Relaxed structures from a DFT study of Au on Si's site at the Frank partial of vacancy type in Si (Fd-3m)

They can include metastable forms and reference structures, such as a clean host or a free molecule. Learned potentials proposed many of the starting structures, and made any amorphous part.

The defect in the dipole's cell (AuSi615, net moment 1 μB), relaxed in r2SCAN:
616
Lattice="21.269 -20.057 -2.2998 19.0102 20.057 1.6686 0 0 15.3992" pbc="T T T"
Si 34.029 -6.044 -0.576
Si 34.032 -3.647 -0.592
Si 29.569 -3.127 -0.588
Si 36.267 -2.789 -0.606
Si 31.852 -7.046 -0.542
Si 22.995 -13.387 -0.36
Si 23.027 -11.035 -0.367
Si 29.713 -10.596 -0.446
Si 25.256 -10.164 -0.397
Si 25.289 -7.806 -0.401
Si 20.736 -7.304 -0.362
Si 27.478 -6.803 -0.442
Si 20.727 -4.998 -0.362
Si 27.503 -4.43 -0.427
Si 22.928 -4.225 -0.372
Si 18.612 -1.136 -0.377
Si 18.431 -17.279 -0.329
Si 20.707 -16.526 -0.341
Si 20.739 -14.176 -0.338
Si 16.182 -13.323 -0.297
Si 16.198 -10.96 -0.292
Si 18.48 -10.344 -0.329
Si 18.496 -8.026 -0.34
Si 14.022 -6.88 -0.295
Si 14.04 -4.546 -0.333
Si 16.347 -4.169 -0.349
Si 22.756 -1.948 -0.319
Si 24.86 -1.11 -0.272
Si 11.762 -9.714 -0.192
Si 11.732 -7.325 -0.163
Si 24.74 1.158 -0.21
Si 7.361 -6.053 -0.083
Si 7.394 -3.635 -0.042
Si 9.664 -2.886 -0.048
Si 2.815 -0.382 0.048
Si 0.565 0.391 0.029
Si 26.974 1.442 -0.024
Si 7.313 0.439 0.131
Si 9.55 -0.348 0.24
Si 30.561 0.389 1.18
Si 32.886 -2.87 1.333
Si 13.187 -1.368 1.268
Si 32.845 -0.435 1.258
Si 39.691 -0.381 1.313
Si 37.439 0.393 1.296
Si 30.705 -6.312 1.385
Si 30.708 -3.876 1.352
Si 15.466 -1.138 1.425
Si 30.598 2.922 1.389
Si 32.873 3.661 1.378
Si 32.917 6.079 1.415
Si 26.369 -13.257 1.537
Si 26.396 -10.881 1.524
Si 28.575 -9.88 1.485
Si 28.606 -7.49 1.479
Si 24.123 -7.149 1.531
Si 24.123 -4.825 1.541
Si 26.304 -3.859 1.506
Si 15.439 1.127 1.523
Si 28.557 7.354 1.49
Si 28.524 9.742 1.52
Si 21.858 -17.288 1.581
Si 24.118 -16.491 1.571
Si 17.314 -14.128 1.619
Si 24.141 -14.128 1.562
Si 19.592 -13.427 1.592
Si 19.621 -11.088 1.591
Si 21.875 -10.322 1.563
Si 15.115 -10.09 1.641
Si 21.896 -7.991 1.558
Si 15.113 -7.746 1.625
Si 17.403 -7.24 1.589
Si 17.426 -4.942 1.576
Si 19.647 -4.225 1.569
Si 12.97 -3.655 1.59
Si 19.632 -1.92 1.556
Si 26.165 -1.566 1.583
Si 21.78 -1.147 1.611
Si 17.548 1.948 1.597
Si 23.959 4.187 1.647
Si 26.264 4.566 1.647
Si 26.269 6.903 1.616
Si 21.79 8.04 1.649
Si 21.802 10.358 1.648
Si 24.083 10.982 1.616
Si 24.095 13.343 1.626
Si 12.842 -10.637 1.716
Si 21.732 1.153 1.679
Si 17.364 4.227 1.673
Si 12.777 4.42 1.735
Si 19.565 5.004 1.661
Si 19.552 7.311 1.671
Si 14.993 7.806 1.712
Si 15.023 10.166 1.717
Si 17.251 11.042 1.687
Si 17.278 13.395 1.688
Si 19.534 14.187 1.665
Si 19.561 16.537 1.675
Si 21.835 17.292 1.665
Si 8.416 -6.996 1.825
Si 10.661 -6.368 1.787
Si 10.665 -3.949 1.835
Si 23.881 1.915 1.761
Si 12.803 6.798 1.753
Si 10.562 10.603 1.774
Si 3.976 -3.551 1.913
Si 6.248 -2.802 1.901
Au 27.884 0.232 1.871
Si 3.994 2.8 1.946
Si 10.694 3.145 1.931
Si 6.23 3.66 1.935
Si 6.241 6.054 1.909
Si 8.419 7.056 1.877
Si 6.195 -0.389 2.03
Si 3.956 0.407 1.983
Si 10.569 0.679 2.222
Si 12.612 -0.119 3.135
Si 36.272 -2.791 3.239
Si 29.674 -0.708 3.184
Si 36.29 -0.396 3.203
Si 34.043 0.399 3.169
Si 31.855 -7.052 3.303
Si 34.032 -6.049 3.27
Si 34.039 -3.654 3.253
Si 29.587 -3.162 3.305
Si 34.018 2.818 3.285
Si 36.291 3.564 3.271
Si 29.713 -10.597 3.403
Si 27.473 -6.795 3.416
Si 27.495 -4.419 3.423
Si 16.466 -1.901 3.369
Si 14.229 1.583 3.442
Si 29.645 3.999 3.353
Si 29.636 6.411 3.394
Si 31.877 7.033 3.357
Si 18.434 -17.279 3.52
Si 20.708 -16.526 3.509
Si 20.74 -14.176 3.512
Si 22.996 -13.386 3.49
Si 23.028 -11.035 3.484
Si 18.486 -10.338 3.521
Si 25.256 -10.163 3.455
Si 18.506 -8.018 3.511
Si 25.288 -7.805 3.452
Si 20.747 -7.292 3.488
Si 20.746 -4.983 3.49
Si 14.041 -4.546 3.517
Si 16.348 -4.169 3.5
Si 22.951 -4.207 3.477
Si 22.846 -1.92 3.513
Si 18.611 -1.136 3.467
Si 24.988 -1.116 3.537
Si 18.558 1.163 3.524
Si 25.181 7.776 3.541
Si 25.175 10.121 3.532
Si 27.449 10.672 3.463
Si 16.188 -13.319 3.554
Si 16.204 -10.956 3.558
Si 14.023 -6.879 3.555
Si 25.008 1.147 3.647
Si 20.702 1.933 3.583
Si 27.353 3.684 3.581
Si 13.977 3.868 3.634
Si 20.662 4.24 3.58
Si 16.167 4.82 3.607
Si 22.88 4.961 3.569
Si 16.161 7.147 3.628
Si 22.893 7.26 3.57
Si 18.388 7.995 3.601
Si 18.404 10.328 3.605
Si 13.88 10.887 3.648
Si 20.657 11.099 3.578
Si 13.904 13.264 3.642
Si 20.682 13.438 3.584
Si 16.131 14.137 3.616
Si 22.959 14.143 3.559
Si 16.149 16.5 3.614
Si 18.408 17.299 3.603
Si 11.764 -9.711 3.659
Si 11.733 -7.323 3.688
Si 11.666 7.493 3.69
Si 11.701 9.883 3.689
Si 7.36 -6.053 3.767
Si 7.393 -3.635 3.808
Si 9.663 -2.886 3.802
Si 9.548 3.892 3.849
Si 9.56 6.323 3.8
Si 2.815 -0.381 3.896
Si 0.565 0.392 3.875
Si 27.309 1.376 3.922
Si 7.366 2.875 3.863
Si 7.312 0.439 3.98
Si 9.548 -0.349 4.089
Si 30.776 0.36 5.029
Si 13.187 -1.368 5.116
Si 32.992 -0.44 5.1
Si 37.44 0.393 5.141
Si 30.724 -6.337 5.242
Si 30.742 -3.916 5.21
Si 32.915 -2.877 5.184
Si 39.692 -0.38 5.16
Si 30.627 2.912 5.241
Si 32.892 3.659 5.232
Si 28.576 -9.882 5.335
Si 28.611 -7.493 5.329
Si 15.466 -1.137 5.271
Si 32.925 6.079 5.266
Si 28.561 7.359 5.342
Si 21.859 -17.288 5.431
Si 24.118 -16.491 5.422
Si 24.141 -14.128 5.412
Si 19.597 -13.422 5.443
Si 26.369 -13.258 5.387
Si 19.626 -11.083 5.441
Si 26.397 -10.882 5.375
Si 21.879 -10.315 5.413
Si 21.902 -7.982 5.41
Si 17.403 -7.239 5.438
Si 24.128 -7.136 5.385
Si 17.427 -4.941 5.424
Si 24.132 -4.808 5.399
Si 19.648 -4.224 5.415
Si 26.321 -3.858 5.381
Si 12.97 -3.654 5.439
Si 19.651 -1.919 5.386
Si 21.805 -1.151 5.434
Si 15.438 1.128 5.371
Si 17.547 1.949 5.441
Si 28.526 9.746 5.372
Si 17.321 -14.124 5.471
Si 15.113 -10.093 5.491
Si 15.112 -7.748 5.474
Si 26.114 -1.561 5.522
Si 21.771 1.15 5.487
Si 17.364 4.228 5.52
Si 23.966 4.178 5.485
Si 26.263 4.575 5.497
Si 19.565 5.006 5.506
Si 26.273 6.911 5.459
Si 19.551 7.312 5.519
Si 21.789 8.041 5.496
Si 21.802 10.359 5.496
Si 17.25 11.043 5.535
Si 24.083 10.983 5.464
Si 24.095 13.344 5.475
Si 17.278 13.396 5.536
Si 19.534 14.188 5.514
Si 19.561 16.538 5.523
Si 21.834 17.293 5.513
Si 12.839 -10.643 5.566
Si 10.661 -6.367 5.638
Si 23.935 1.899 5.552
Si 12.775 4.421 5.584
Si 12.802 6.799 5.601
Si 14.992 7.808 5.56
Si 15.022 10.167 5.566
Si 10.563 10.6 5.621
Si 8.416 -6.995 5.676
Si 10.665 -3.948 5.685
Si 8.419 7.055 5.727
Si 3.975 -3.549 5.762
Si 6.247 -2.802 5.75
Si 3.956 0.407 5.833
Si 3.994 2.8 5.796
Si 10.694 3.145 5.78
Si 6.23 3.66 5.785
Si 6.24 6.054 5.759
Si 6.195 -0.389 5.88
Si 27.717 0.147 5.931
Si 10.566 0.678 6.071
Si 29.729 -0.675 6.875
Si 12.61 -0.12 6.983
Si 34.097 0.403 7.036
Si 34.039 -6.053 7.124
Si 34.051 -3.657 7.108
Si 29.599 -3.149 7.119
Si 36.283 -2.791 7.093
Si 36.326 -0.397 7.069
Si 34.033 2.82 7.14
Si 36.302 3.569 7.123
Si 31.865 -7.063 7.161
Si 16.476 -1.899 7.209
Si 29.626 3.976 7.201
Si 29.627 6.397 7.243
Si 31.871 7.024 7.206
Si 22.998 -13.384 7.34
Si 23.029 -11.032 7.334
Si 29.714 -10.598 7.254
Si 25.258 -10.16 7.305
Si 25.291 -7.8 7.303
Si 20.739 -7.297 7.338
Si 27.482 -6.797 7.267
Si 20.735 -4.99 7.34
Si 27.515 -4.419 7.283
Si 16.348 -4.167 7.347
Si 22.935 -4.214 7.329
Si 18.623 -1.136 7.302
Si 14.223 1.584 7.287
Si 27.448 10.674 7.313
Si 18.439 -17.277 7.373
Si 20.711 -16.524 7.36
Si 20.742 -14.174 7.363
Si 16.186 -13.322 7.403
Si 16.201 -10.959 7.408
Si 18.483 -10.341 7.371
Si 18.5 -8.022 7.361
Si 14.023 -6.879 7.404
Si 14.041 -4.545 7.365
Si 22.775 -1.933 7.382
Si 24.883 -1.105 7.433
Si 18.578 1.164 7.353
Si 20.728 1.933 7.402
Si 27.322 3.685 7.429
Si 20.662 4.24 7.423
Si 22.879 4.955 7.41
Si 22.895 7.256 7.411
Si 25.181 7.778 7.388
Si 18.386 7.997 7.448
Si 25.174 10.123 7.38
Si 20.656 11.101 7.426
Si 20.681 13.44 7.433
Si 22.958 14.145 7.407
Si 11.762 -9.713 7.508
Si 11.733 -7.324 7.537
Si 24.846 1.161 7.548
Si 13.977 3.869 7.482
Si 16.166 4.821 7.454
Si 16.16 7.148 7.476
Si 11.667 7.493 7.54
Si 11.702 9.883 7.539
Si 18.403 10.329 7.454
Si 13.881 10.885 7.498
Si 13.906 13.263 7.492
Si 16.133 14.136 7.466
Si 16.152 16.5 7.462
Si 18.41 17.299 7.452
Si 7.36 -6.051 7.617
Si 7.392 -3.634 7.658
Si 9.662 -2.885 7.652
Si 2.814 -0.381 7.746
Si 0.564 0.392 7.725
Si 7.366 2.875 7.713
Si 9.549 3.891 7.7
Si 9.561 6.322 7.65
Si 7.311 0.439 7.832
Si 27.117 1.401 7.775
Si 9.549 -0.348 7.941
Si 30.74 0.363 8.834
Si 32.972 -0.428 8.931
Si 30.736 -3.892 9.048
Si 32.914 -2.867 9.029
Si 13.194 -1.368 8.963
Si 39.702 -0.381 9.018
Si 37.458 0.395 9.003
Si 30.722 -6.323 9.084
Si 15.474 -1.137 9.115
Si 30.619 2.908 9.087
Si 32.888 3.655 9.08
Si 32.922 6.075 9.115
Si 26.37 -13.257 9.237
Si 26.398 -10.881 9.224
Si 28.578 -9.881 9.186
Si 28.615 -7.491 9.181
Si 24.125 -7.138 9.234
Si 24.125 -4.811 9.246
Si 26.313 -3.859 9.226
Si 19.616 -1.921 9.246
Si 15.442 1.128 9.208
Si 28.555 7.355 9.19
Si 28.524 9.743 9.22
Si 21.859 -17.288 9.283
Si 24.118 -16.49 9.272
Si 17.318 -14.125 9.32
Si 24.141 -14.127 9.262
Si 19.595 -13.424 9.292
Si 19.624 -11.085 9.291
Si 21.878 -10.317 9.263
Si 15.109 -10.096 9.34
Si 21.898 -7.984 9.259
Si 15.108 -7.751 9.324
Si 17.398 -7.243 9.288
Si 17.421 -4.945 9.274
Si 19.639 -4.227 9.266
Si 12.97 -3.653 9.288
Si 21.757 -1.148 9.299
Si 17.55 1.949 9.27
Si 23.946 4.194 9.343
Si 26.248 4.583 9.342
Si 26.265 6.915 9.31
Si 21.788 8.04 9.339
Si 21.801 10.36 9.342
Si 24.08 10.988 9.31
Si 24.094 13.348 9.323
Si 12.836 -10.647 9.415
Si 26.077 -1.568 9.371
Si 21.697 1.152 9.357
Si 23.834 1.924 9.446
Si 17.363 4.227 9.366
Si 12.778 4.42 9.434
Si 19.561 5.006 9.351
Si 19.55 7.313 9.365
Si 14.994 7.806 9.411
Si 15.023 10.166 9.417
Si 17.251 11.042 9.386
Si 17.279 13.395 9.387
Si 19.534 14.187 9.364
Si 19.561 16.537 9.374
Si 21.835 17.292 9.364
Si 8.416 -6.995 9.524
Si 10.661 -6.367 9.486
Si 10.665 -3.948 9.534
Si 12.803 6.798 9.452
Si 10.568 10.592 9.476
Si 3.975 -3.551 9.614
Si 6.247 -2.802 9.601
Si 3.993 2.799 9.647
Si 10.696 3.144 9.63
Si 6.23 3.659 9.636
Si 6.241 6.053 9.61
Si 8.419 7.054 9.577
Si 6.192 -0.389 9.731
Si 27.683 0.136 9.738
Si 3.951 0.406 9.685
Si 10.575 0.677 9.922
Si 29.706 -0.669 10.691
Si 12.622 -0.118 10.832
Si 36.278 -2.789 10.942
Si 36.311 -0.395 10.915
Si 34.075 0.404 10.881
Si 31.86 -7.053 11.008
Si 34.036 -6.047 10.972
Si 34.045 -3.651 10.957
Si 29.587 -3.139 10.961
Si 34.026 2.819 10.99
Si 36.297 3.567 10.972
Si 29.615 3.975 11.047
Si 29.716 -10.6 11.103
Si 27.479 -6.794 11.115
Si 27.506 -4.415 11.13
Si 16.46 -1.902 11.066
Si 14.242 1.584 11.137
Si 29.623 6.394 11.091
Si 31.866 7.021 11.055
Si 18.431 -17.279 11.224
Si 20.707 -16.526 11.21
Si 20.739 -14.176 11.213
Si 22.996 -13.386 11.19
Si 23.028 -11.034 11.183
Si 18.48 -10.343 11.22
Si 25.256 -10.161 11.154
Si 18.497 -8.025 11.21
Si 25.29 -7.802 11.151
Si 20.736 -7.301 11.187
Si 20.729 -4.994 11.188
Si 14.037 -4.548 11.215
Si 16.343 -4.171 11.198
Si 22.928 -4.217 11.178
Si 22.75 -1.937 11.231
Si 18.602 -1.137 11.163
Si 18.526 1.163 11.209
Si 25.17 7.791 11.232
Si 25.17 10.131 11.227
Si 27.447 10.674 11.162
Si 16.182 -13.324 11.252
Si 16.198 -10.962 11.257
Si 14.02 -6.882 11.254
Si 24.855 -1.11 11.279
Si 20.66 1.939 11.26
Si 27.309 3.687 11.267
Si 13.98 3.867 11.333
Si 20.648 4.245 11.275
Si 16.169 4.818 11.305
Si 22.862 4.972 11.264
Si 16.163 7.145 11.327
Si 22.884 7.269 11.263
Si 18.389 7.993 11.299
Si 18.404 10.327 11.305
Si 13.883 10.884 11.35
Si 20.658 11.098 11.276
Si 13.909 13.261 11.345
Si 20.681 13.437 11.284
Si 16.135 14.135 11.318
Si 22.958 14.143 11.259
Si 16.156 16.499 11.317
Si 18.413 17.299 11.304
Si 11.76 -9.714 11.356
Si 11.73 -7.326 11.386
Si 24.82 1.156 11.388
Si 11.669 7.49 11.393
Si 11.705 9.879 11.393
Si 7.36 -6.053 11.466
Si 7.393 -3.635 11.508
Si 9.664 -2.885 11.501
Si 9.55 3.89 11.549
Si 9.562 6.321 11.5
Si 2.812 -0.381 11.602
Si 0.561 0.392 11.586
Si 27.092 1.399 11.582
Si 7.367 2.874 11.563
Si 7.314 0.438 11.679
Si 9.551 -0.349 11.789
Si 30.708 0.369 12.673
Si 13.19 -1.367 12.817
Si 32.943 -0.425 12.777
Si 30.715 -6.316 12.932
Si 30.723 -3.881 12.898
Si 32.902 -2.863 12.877
Si 39.682 -0.38 12.873
Si 37.426 0.393 12.863
Si 30.608 2.907 12.934
Si 32.878 3.654 12.928
Si 28.578 -9.884 13.031
Si 28.615 -7.495 13.025
Si 15.469 -1.138 12.974
Si 32.917 6.073 12.964
Si 28.55 7.353 13.039
Si 21.858 -17.289 13.132
Si 24.118 -16.491 13.121
Si 24.141 -14.128 13.111
Si 19.592 -13.426 13.142
Si 26.37 -13.258 13.086
Si 19.622 -11.087 13.14
Si 26.397 -10.883 13.072
Si 21.876 -10.319 13.112
Si 21.896 -7.986 13.107
Si 17.396 -7.245 13.138
Si 24.123 -7.14 13.082
Si 17.417 -4.947 13.124
Si 24.122 -4.812 13.092
Si 19.636 -4.23 13.116
Si 26.307 -3.854 13.075
Si 12.97 -3.653 13.139
Si 19.61 -1.925 13.1
Si 15.442 1.128 13.074
Si 17.551 1.948 13.148
Si 26.255 6.928 13.147
Si 28.522 9.741 13.069
Si 17.313 -14.128 13.169
Si 15.107 -10.098 13.189
Si 15.106 -7.753 13.174
Si 26.06 -1.562 13.204
Si 21.753 -1.15 13.155
Si 21.654 1.151 13.192
Si 17.363 4.227 13.221
Si 23.936 4.2 13.186
Si 26.235 4.604 13.173
Si 19.562 5.005 13.21
Si 19.55 7.312 13.221
Si 21.788 8.041 13.198
Si 21.801 10.359 13.197
Si 17.252 11.041 13.237
Si 24.082 10.982 13.165
Si 24.095 13.344 13.176
Si 17.279 13.394 13.239
Si 19.535 14.186 13.216
Si 19.561 16.537 13.226
Si 21.834 17.292 13.216
Si 12.833 -10.648 13.263
Si 10.661 -6.368 13.336
Si 23.778 1.932 13.259
Si 12.779 4.418 13.285
Si 12.804 6.796 13.304
Si 14.995 7.805 13.262
Si 15.024 10.165 13.268
Si 10.566 10.598 13.323
Si 8.416 -6.996 13.375
Si 10.665 -3.949 13.384
Si 8.421 7.053 13.426
Si 3.976 -3.551 13.464
Si 6.248 -2.802 13.45
Si 3.958 0.406 13.534
Si 3.994 2.8 13.496
Si 10.695 3.144 13.48
Si 6.231 3.659 13.485
Si 6.241 6.053 13.459
Si 6.197 -0.389 13.58
Si 27.636 0.168 13.559
Si 10.57 0.678 13.771
Si 29.647 -0.655 14.532
Si 12.612 -0.12 14.685
Si 36.266 -0.394 14.779
Si 34.007 0.4 14.756
Si 34.013 2.819 14.842
Si 36.288 3.564 14.822
Si 16.466 -1.9 14.921
Si 29.595 3.965 14.894
Si 29.616 6.388 14.939
Si 31.86 7.018 14.903
Si 14.229 1.582 14.993
Si 27.448 10.672 15.012
Si 18.56 1.165 15.079
Si 20.705 1.935 15.142
Si 27.281 3.704 15.086
Si 20.658 4.241 15.131
Si 22.874 4.963 15.124
Si 22.891 7.261 15.119
Si 25.18 7.775 15.093
Si 25.174 10.119 15.083
Si 20.658 11.099 15.129
Si 20.682 13.438 15.135
Si 22.959 14.143 15.11
Si 13.978 3.867 15.185
Si 16.168 4.818 15.158
Si 16.162 7.146 15.178
Si 11.667 7.493 15.241
Si 18.388 7.994 15.152
Si 11.702 9.884 15.242
Si 18.404 10.327 15.156
Si 13.881 10.887 15.199
Si 13.904 13.265 15.195
Si 16.131 14.137 15.168
Si 16.149 16.501 15.168
Si 18.407 17.299 15.155
Si 7.367 2.875 15.413
Si 9.55 3.891 15.399
Si 9.561 6.323 15.35
